First-principles data

| formula | symmetry | case | functional | remark | result |
|---|---|---|---|---|---|
| RuCuAg | I4mm, No. 107 | (110) biaxial strain, ε = +1.5% | DFT (PBEsol) | - | near-Fermi-level density of states (DOS, window half-width ≈ 0.2 eV) 0.883 states/eV per atom; avg. Fermi velocity v_F 3.954 10⁵ m/s; energy relative to the unstrained structure 2.929 meV/atom; average of the two in-plane principal stresses (tension taken as positive) 2.363 GPa |
| NaLaRu2O6 | P4/mmm, No. 123 | - | DFT (r2SCAN) | - | near-Fermi-level density of states (DOS, window half-width ≈ 0.2 eV) 0.279 states/eV per atom; spin polarisation near the Fermi level -45.59 %; largest on-site spin moment 1.384 μB |
| AlAg | Cmmm, No. 65 | - | DFT (LDA) | - | near-Fermi-level density of states (DOS, window half-width ≈ 0.2 eV) 0.274 states/eV per atom; avg. Fermi velocity v_F 10.24 10⁵ m/s |
| hcp Tm | P63/mmc | -1.5% biaxial strain in the (0001) plane | DFT (LDA) | doubtful: the result may have an error that comes from the set-up or the analysis | near-Fermi-level density of states (DOS, window half-width ≈ 0.2 eV) 10.21 states/eV per atom; avg. Fermi velocity v_F 0.368 10⁵ m/s; spin polarisation near the Fermi level -92.09 % |